DFT results

When a vacuum-separated ZrO₂ (111) slab containing 2 cation layers and constructed from the monoclinic structure (space group P21/c) (lateral cell dimensions optimized, as-cut areas used, no adsorbates) is calculated with r2SCAN+rVV10 (remark: this method missed its lab check; the film left that phase as it relaxed, and what it became depends on the search), the deviation of the cation interplanar spacing d_1,2 from its bulk value (planes indexed from the surface, averaged over the two film surfaces) is 7.9 %.

When an O atom (bonded to 2 In and 2 Zn; 3.67 Å from the defect) (the higher in coupling of 2 such) at interstitial H (charge +1; as a hydroxyl; nearest metals Zn at 2.5 Å, Zn at 2.5 Å, In at 2.8 Å, In at 2.8 Å and Ga at 2.9 Å) in low-density amorphous InGaZnO₄ (5.24 g/cm³) is calculated with HSE06 on r2SCAN geometries (remark: such values missed their lab check; a learned potential made the glass; includes a lasting rearrangement of the glass), the ¹⁷O quadrupole coupling constant (C_Q) is 2.79 MHz.

When the gas-phase dissociative ionization e⁻ + i-C4H10 → iPr + CH3⁺ + 2 e⁻ (parent molecule: isobutane) is calculated with CCSD(T)//ωB97X-D3(BJ), the thermodynamic energy threshold E_thr at 0 K is 13.51 eV.

When gaseous ZrClBr2 (name: dibromochlorozirconium) is calculated with ωB97M-V//ωB97X-D3(BJ) (remark: not checked against measurements), the adiabatic IP is 7.79 eV and the VEA is 1.37 eV.